tetragonal In3 Zr1 (#139) by r2SCAN + Boltzmann transport with electron-phonon scattering (remark: this method missed its lab check) => phonon-limited resistivity at 295 K (along a) 12.8 μΩ cm, phonon-limited resistivity at 295 K (along c) 32.7 μΩ cm, phonon-limited resistivity at 295 K (from the conductivity's mean over directions) 16.1 μΩ cm, electron mean free path at 295 K, as ρλ over the phonon-limited resistivity 13.7 nm
cubic Cu4 Mg1 Y1 (#216) by r2SCAN + Boltzmann transport (remark: this method missed its lab check) => phonon-limited resistivity at 295 K 13.3 μΩ cm, phonon-limited resistivity at 373 K 17.2 μΩ cm, phonon-limited resistivity at 673 K 33.0 μΩ cm
cubic Ag2 Al1 Sc1 (#225) by RPBE + Boltzmann transport with electron-phonon scattering (remark: the same calculation in r2SCAN missed its lab check) => phonon-limited resistivity at 295 K 19.6 μΩ cm, electron mean free path at 295 K, as ρλ over the phonon-limited resistivity 7.28 nm
L12 NbZn3 by PBEsol + Boltzmann transport (remark: the same calculation in r2SCAN missed its lab check) => phonon-limited resistivity at 295 K 10.6 μΩ cm, phonon-limited resistivity at 373 K 13.7 μΩ cm, phonon-limited resistivity at 673 K 25.4 μΩ cm
B19 MoRh (Pmma), axes b < a < c by RPBE + Boltzmann transport with electron-phonon scattering (remark: the same calculation in r2SCAN missed its lab check; the lattice has imaginary phonons at 295 K in one or more functionals) => phonon-limited resistivity at 295 K (along a) 14.5 μΩ cm, phonon-limited resistivity at 295 K (along b) 11.9 μΩ cm, phonon-limited resistivity at 295 K (along c) 13.6 μΩ cm, phonon-limited resistivity at 295 K (from the conductivity's mean over directions) 13.2 μΩ cm, electron mean free path at 295 K, as ρλ over the phonon-limited resistivity 4.98 nm
cubic Lu1 Tl3 (#221) by PBEsol + Boltzmann transport with electron-phonon scattering (remark: the same calculation in r2SCAN missed its lab check) => phonon-limited resistivity at 295 K 15.9 μΩ cm, electron mean free path at 295 K, as ρλ over the phonon-limited resistivity 6.68 nm
L12 ScGa3 (#221) by PBEsol + Boltzmann transport with electron-phonon scattering (remark: the same calculation in r2SCAN missed its lab check) => phonon-limited resistivity at 295 K 11.8 μΩ cm, electron mean free path at 295 K, as ρλ over the phonon-limited resistivity 7.65 nm
cubic Hg3 Tl1 (#221) by RPBE + Boltzmann transport with electron-phonon scattering (remark: the same calculation in r2SCAN missed its lab check; the phonons aren't converged) => phonon-limited resistivity at 295 K 71.8 μΩ cm, electron mean free path at 295 K, as ρλ over the phonon-limited resistivity 2.42 nm
orthorhombic B3 Nb2 (#63) by r2SCAN+SOC + Boltzmann transport (remark: the same calculation in r2SCAN missed its lab check) => phonon-limited resistivity at 295 K (along a) 12.0 μΩ cm, phonon-limited resistivity at 295 K (along b) 16.6 μΩ cm, phonon-limited resistivity at 295 K (along c) 8.93 μΩ cm, phonon-limited resistivity at 295 K (averaged over directions) 11.7 μΩ cm
beta′-AgZn (Pm-3m) by r2SCAN + Boltzmann transport (remark: this method missed its lab check) => phonon-limited resistivity at 295 K 5.37 μΩ cm, phonon-limited resistivity at 373 K 6.83 μΩ cm, phonon-limited resistivity at 673 K 12.4 μΩ cm
Au3Cd (Pm-3m) by r2SCAN + Boltzmann transport (remark: this method missed its lab check) => phonon-limited resistivity at 295 K 6.22 μΩ cm, phonon-limited resistivity at 373 K 7.88 μΩ cm, phonon-limited resistivity at 673 K 14.4 μΩ cm
cubic Cu2 Mg1 (#227) by PBEsol + Boltzmann transport (remark: the same calculation in r2SCAN missed its lab check) => phonon-limited resistivity at 295 K 4.41 μΩ cm, phonon-limited resistivity at 373 K 5.68 μΩ cm, phonon-limited resistivity at 673 K 10.7 μΩ cm
cubic Au1 Bi1 Ca1 (#216) by PBEsol + Boltzmann transport with electron-phonon scattering (remark: the same calculation in r2SCAN missed its lab check; without dispersion, so weakly bound layers or chains may lie too far apart) => phonon-limited resistivity at 295 K 23.0 μΩ cm, electron mean free path at 295 K, as ρλ over the phonon-limited resistivity 30.2 nm
LaMg3 (Fm-3m) by PBEsol + Boltzmann transport with electron-phonon scattering (remark: the same calculation in r2SCAN missed its lab check) => phonon-limited resistivity at 295 K 20.3 μΩ cm, electron mean free path at 295 K, as ρλ over the phonon-limited resistivity 8.17 nm
CaPd5 (P6/mmm) by PBEsol + Boltzmann transport (remark: the same calculation in r2SCAN missed its lab check) => phonon-limited resistivity at 295 K (along a) 19.3 μΩ cm, phonon-limited resistivity at 295 K (along c) 14.0 μΩ cm, phonon-limited resistivity at 295 K (averaged over directions) 17.1 μΩ cm
LiAu3 (Pm-3m) by r2SCAN + Boltzmann transport with electron-phonon scattering (remark: this method missed its lab check) => phonon-limited resistivity at 295 K 8.02 μΩ cm, electron mean free path at 295 K, as ρλ over the phonon-limited resistivity 15.0 nm
W (Im-3m) by RPBE + Boltzmann transport with electron-phonon scattering => phonon-limited resistivity at 295 K 5.54 μΩ cm, electron mean free path at 295 K, as ρλ over the phonon-limited resistivity 15.7 nm
cubic Hf1 Ir3 (#221) by PBEsol + Boltzmann transport with electron-phonon scattering (remark: the same calculation in r2SCAN missed its lab check) => phonon-limited resistivity at 295 K 10.7 μΩ cm, electron mean free path at 295 K, as ρλ over the phonon-limited resistivity 7.32 nm
B2 TiRu (Pm-3m) by PBEsol + Boltzmann transport with electron-phonon scattering (remark: the same calculation in r2SCAN missed its lab check) => phonon-limited resistivity at 295 K 5.04 μΩ cm, electron mean free path at 295 K, as ρλ over the phonon-limited resistivity 28.9 nm
B2 OsAl by RPBE + Boltzmann transport (remark: the same calculation in r2SCAN missed its lab check) => phonon-limited resistivity at 295 K 6.98 μΩ cm, phonon-limited resistivity at 373 K 8.98 μΩ cm, phonon-limited resistivity at 673 K 16.5 μΩ cm
L10 PdZn (P4/mmm) by PBEsol + Boltzmann transport with electron-phonon scattering (remark: the same calculation in r2SCAN missed its lab check) => phonon-limited resistivity at 295 K (along a) 4.66 μΩ cm, phonon-limited resistivity at 295 K (along c) 2.47 μΩ cm, phonon-limited resistivity at 295 K (from the conductivity's mean over directions) 3.60 μΩ cm, electron mean free path at 295 K, as ρλ over the phonon-limited resistivity 30.6 nm
orthorhombic Li1 Rh3 (#44), b > c > a by r2SCAN + Boltzmann transport with electron-phonon scattering (remark: this method missed its lab check) => phonon-limited resistivity at 295 K (along a) 7.51 μΩ cm, phonon-limited resistivity at 295 K (along b) 18.5 μΩ cm, phonon-limited resistivity at 295 K (along c) 12.0 μΩ cm, phonon-limited resistivity at 295 K (from the conductivity's mean over directions) 11.1 μΩ cm, electron mean free path at 295 K, as ρλ over the phonon-limited resistivity 5.75 nm
cubic In3 Mg1 (#221) by PBEsol + Boltzmann transport (remark: the same calculation in r2SCAN missed its lab check) => phonon-limited resistivity at 295 K 7.40 μΩ cm, phonon-limited resistivity at 373 K 9.49 μΩ cm, phonon-limited resistivity at 673 K 17.7 μΩ cm
CsCl-type LiAg by RPBE + Boltzmann transport (remark: the same calculation in r2SCAN missed its lab check) => phonon-limited resistivity at 295 K 7.34 μΩ cm, phonon-limited resistivity at 373 K 9.45 μΩ cm, phonon-limited resistivity at 673 K 17.5 μΩ cm